We ran r2SCAN+rVV10 on MoO2Cl2 adsorbed on a full inhibitor layer of benzenethiol (bound by PhSH + NH2* → C6H5S* + NH3; 3.4 per nm²), less one molecule per cell, on amorphous Si₃N₄ with 4.3×10¹⁴ cm⁻² NH₂ and 4.3×10¹⁴ cm⁻² NH (in-plane cell area 1.16 nm²) (remark: one patch of a glass that a learned potential made; the slab has a lower form) and found that its shortest distance from the molecule's O to the surface's H is 1.87 Å, its shortest distance from the molecule's Mo to the surface's N is 2.34 Å, its height of the precursor's Mo relative to the undisturbed layer's topmost non-H atom is -0.9 Å and its net charge of the adsorbed molecule by Bader charge analysis is -0.19 e.
When N on O's site in InGaZnO4 (space group P2/m) (Ga and Zn ordered in rows, charge -1, on the O site with 2 Ga at 1.90 Å and 2 Zn at 1.99 to 2.34 Å, atom: Zn with 1 N at 1.93 Å and 4 O at 2.00 to 2.48 Å, 1.9 Å from the defect) is calculated with PBEsol ΔSCF on r2SCAN geometries (remark: such values missed their lab check, which had only other elements), the Zn 2p core-level shift (CLS) referenced to the ideal bulk crystal is -0.70 eV.